First-principles data

Task: estimate the PBEsol result for CaO in the rock-salt structure with Mg occupying 2 of the 16 Ca sites in the cell (1 SQS cell, stress = 0) (remark: not checked against measurements).
Answer: energy relative to 0.875 rock-salt CaO + 0.125 rock-salt MgO 75.4 meV per formula unit